Simulation summary

Calculations on AlGa₂Fe₂N₅ (I-4m2) with r2SCAN yield a max. atomic moment of 3.28 μB, a Js of 0.00 T and an energy of the lowest non-ferromagnetic order relative to the ferromagnetic state of -681 meV per magnetic atom.